DFT results

HSE06+D3(BJ) gives an O vacancy near the interface of amorphous HfO2 on monolayer WS2 (in the amorphous HfO2, 1.1 Å away from interface 1) (remark: one site in one model; one charge is only metastable; the defect moves or rebonds away from this site; a lower structure may be missing; this method missed its lab check) a trap energy above the valence band of 1L WS2, +2/+1 transition of 3.50 eV.